First-principles data

Q: What does PBE give for AlAsGaSb (Pmm2, No. 25) (+2% strain along the [100] axis, no transverse cell relaxation)?
A: The elastic strain energy is 3.326 meV atom⁻¹ and the σ (uniaxial, tension positive) is 2.044 GPa.

Q: What does PBEsol give for Zn3SeTe2 (C222)?
A: The effective mass of electrons is 0.05 m_e.

Task: estimate the vdW-DF-cx result for NiCuZn2 (Pmmm) (+2.4% biaxial strain in the (010) plane, other dimensions held) (remark: without LO-TO splitting).
Answer: highest phonon wavenumber at q = 0 (without LO–TO splitting) 250 cm⁻¹

Q: What does PBE give for C₂GaTa (P6₃mc, No. 186)?
A: The c13 is 85.60 GPa, the c33 is 259.0 GPa, the c44 is 41.86 GPa, the Poisson's ratio νH in the Hill approximation is 0.325, the polycrystalline longitudinal sound velocity is 5.399 km/s and the S-wave velocity of the polycrystalline material is 2.748 km/s.

Q: What does r2SCAN+D3(BJ) give for S₃Sb₂ (Pnma, No. 62)?
A: The theoretical direct gap Eg,dir is 1.346 eV.
Experiment gives it a smallest direct gap of 1.72 eV (single crystal, optical absorption).

Q: What does r2SCAN give for InP₃ (R3̄m, No. 166) (remark: doubtful)?
A: The near-Fermi-level density of states (DOS, window half-width ≈ 0.2 eV) is 0.098 states/eV per atom.

Task: estimate the PBEsol result for In2GaAlO6 (R3) (remark: without LO-TO splitting).
Answer: highest phonon wavenumber at q = 0 (without LO–TO splitting) 650 cm⁻¹

Q: What does PET-OMat-S (machine-learned potential) give for C (Fd3̄m, No. 227) (under biaxial strain of +1% in the (111) plane)?
A: The frequency of the lowest Γ-point optical mode (negative values denote imaginary frequencies) is 1217 cm⁻¹.